Simulation summary

When the (001) facet of PtBiSe (platinum bismuth selenide) (No. 198) (t_film = 12.9 Å) is calculated with MS-PBEl, the D(E) averaged from about 0.2 eV below to about 0.2 eV above EF is 0.339 states/eV per atom.
We ran sX-LDA on Cd2HgSe2Te (No. 8) and found that its computed max. energy gap near EF is 0.547 eV and its computed E_gap (HOMO-LUMO) is 0.547 eV.
We ran HSE on the (0001) surface of TaRh3 (P63/mmc) (8.8 Å film) (remark: doubtful: it includes the strain energy of another functional's geometry) and found that its surface energy is 2.64 J m-2.
We ran HSE on a neutral missing antimony atom (v_Sb) (site 2 of 3) in InGa3AsSb3 (No. 25) (32-atom cell, μi = μi(pure element)) (remark: doubtful: it includes the strain energy of another functional's geometry) and found that its energy of formation is 2.44 eV.